Calculated properties

Zn2Hg2STe3 (010) (Cm), slab thickness = 6.5 Å
functional: HSE06
conduction band minimum below the vacuum level: 3.73 eV

Sn3O4 (100) (Pbam), slab thickness = 14.6 Å
functional: PBEsol
conduction band minimum below the vacuum level: 4.31 eV

AlIn4As3Sb2 (11-20) (R3m), slab thickness = 8.7 Å
functional: PBEsol
conduction band minimum below the vacuum level: 3.98 eV

Li4NaNBr2 (11-20) (R-3m), slab thickness = 9.5 Å
functional: LDA
conduction band minimum below the vacuum level: 2.58 eV